Calculated properties

When the band of the Ir-H stretch of IrH bonded to 9 Ir (one mode per cell) at the reacting site before the step C5H5* + H* → CpH (earlier: CpH dissociates at a bond to H) on Ir(111) (clean) (1.0 nm² cell) is calculated with r2SCAN+rVV10, the d_avg of the bonds involved in the stretching mode is 1.593 Å and the Cartesian IFC between the bonded atoms in the bond direction is 16.3 eV/Å².